Computed values

We ran hybrid DFT (HSE06) on the Sr-Y-Ag-Zn compound Sr₉YAg₄Zn₂ (P1) (near pair) and found that its density of states within about 0.4 eV of the Fermi level is 0.698 states/eV per atom.

We ran DFT (r2SCAN) on the (010) facet of calcium gallium germanide Ca₃Ga₂Ge₂ (Immm) (6.7 Å thick layer) (remark: doubtful) and found that its density of states within about 0.2 eV of the Fermi level is 0.465 states/eV per atom.

When Zn substituting for Fe (site 2 of 3) in Fe5CoNi4 (P4/mmm) (10% Zn) is calculated with DFT (PBEsol), the lattice constant a is 2.489 Å, the lattice constant c is 17.50 Å, the mean distance from the doped site to its 12 nearest neighbours is 2.486 Å and the change in volume per atom is 0.684 %.

When the (001) facet of Sc-Ir-Ga compound ScIrGa₂ (P2₁/m) (4.8 Å thick layer) is calculated with r²SCAN+SOC, the surface energy is 1.39 J/m2.

When the (110) facet of Mn-Co-Al compound MnCo₄Al₅ (P4/mmm) (8.0 Å thick layer) is calculated with DFT (r2SCAN) (remark: doubtful), the work function is 4.85 eV.

When the (100) facet of Nb-Mo compound NbMo₄ (I4/m) (10.6 Å thick layer) is calculated with DFT (r2SCAN), the density of states within about 0.2 eV of the Fermi level is 0.868 states/eV per atom.

When the Ba-Mg-Ag compound BaMgAg (P4/nmm) is calculated with hybrid DFT (HSE06), the density of states within about 0.4 eV of the Fermi level is 0.637 states/eV per atom.

We ran hybrid DFT (HSE06) on a substitutional Al impurity at the Zn site in potassium zinc antimonide KZnSb (P6̄m2) (site fraction 1/8) (remark: doubtful) and found that its net spin moment of the cell is 0.250 μB and its largest spin moment on one atom is 0.015 μB.

When the (112̄0) facet of uranium bismuth oxide UBi₂O₆ (P3̄m1) (7.7 Å thick layer) is calculated with DFT (PBEsol), the electron affinity is 3.80 eV.

We ran DFT (r2SCAN) on a substitutional Rh impurity at the Ga site (site 1 of 2) in beta-Ga₂Se₃ (with 25% rhodium) and found that its lattice constant a is 6.527 Å, its lattice constant b is 11.92 Å, its lattice constant c is 6.542 Å, its mean distance from the doped site to its 4 nearest neighbours is 2.396 Å and its change in volume per atom is -3.309 %.

We ran SevenNet-0 (machine-learned potential) on KNaTaNbO₆ (Pmmm) and found that its shear modulus (Hill average) is 100.3 GPa, its Young's modulus (Hill average) is 253.9 GPa, its highest zone-centre vibration of the computed cell is 861.5 cm⁻¹, its Poisson's ratio (Hill average) is 0.266, its longitudinal speed of sound in a polycrystal is 7.545 km/s and its transverse speed of sound in a polycrystal is 4.262 km/s.

When the rubidium strontium antimonide RbSrSb (P4/nmm) is calculated with hybrid DFT (HSE06), the elastic constant C33 is 27.02 GPa, the elastic constant C44 is 4.15 GPa, the Poisson's ratio (Hill average) is 0.306, the longitudinal speed of sound in a polycrystal is 2.699 km/s, the transverse speed of sound in a polycrystal is 1.426 km/s and the elastic Debye temperature is 132.3 K.

We ran SevenNet-l3i5 (machine-learned potential) on Gd₂B₃C₂(010) (Cmmm) (13.6 Å thick layer) and found that its surface energy is 2.61 J/m2.

We ran hybrid DFT (HSE06) on the (0001) facet of Ag-Zn-In compound Ag₃Zn₃In (P6₃/m) (4.6 Å thick layer) (remark: doubtful) and found that its density of states within about 0.2 eV of the Fermi level is 0.456 states/eV per atom.

When the (100) facet of Fe-Co-Pt compound FeCo₂Pt (I4̄m2) (5.4 Å thick layer) is calculated with DFT (r2SCAN), the density of states within about 0.2 eV of the Fermi level is 0.666 states/eV per atom, the spin polarisation near the Fermi level is -57.42 % and the largest spin moment on one atom is 3.318 μB.

When the neutral Bi self-interstitial in Bi₂SbSe₃ (P3̄m1) (cell size N_atoms = 36) is calculated with r²SCAN+D3(BJ) (remark: doubtful: the result may have an error that comes from the set-up or the analysis), the largest shift of a host atom is 2.392 Å.